Calculated properties

compound  space group  system  functional  remark  result
bare Cu(111)  -  C atom (bonded to H, O and C) of intact adsorbed MeCHO, coverage 1.14 per nm²  r2SCAN+rVV10  -  carbon–hydrogen bond length 1.11 Å; carbon–oxygen bond length 1.22 Å; interatomic distance between bonded C atoms 1.48 Å; z − z(top heavy atom of the adsorbate-free surface) 2.9 Å
clean (100)-oriented TiN surface  -  C atom (in C5H2F5O2; bonded to 3 F and C) of reacted hexafluoroacetylacetone (enol) (split into C5H2F5O2 (on Ti) and F (on Ti)), adsorption density 0.86 nm⁻²  PBEsol ΔSCF on r2SCAN+rVV10 geometries  not checked against measurements; other products may be lower  core-level C 1s binding-energy shift (relative to C bonded to 3 F and C in gaseous Hhfac, 1.32, 1.34, 1.35 and 1.54 Å from its heavy neighbours, after adding the adsorbate-free surface's work function) -3.74 eV
CH$_{3}$CO(ads) → CH$_{3}$C(ads) + O(ads) on the Ir(111) surface  -  -  r2SCAN+rVV10//rev-vdW-DF2  the same calculation in rev-vdW-DF2 missed its lab check  activation energy from the adsorbed reactant 1.54 eV
TiSi2  Cmcm  Ti on Si's site, the 4c Si site whose nearest neighbor is Si at 2.51 Å  LAK + defect scattering theory  not checked against measurements  direction-averaged residual resistivity per atomic percent in the dilute limit 72.6 μΩ cm per at.%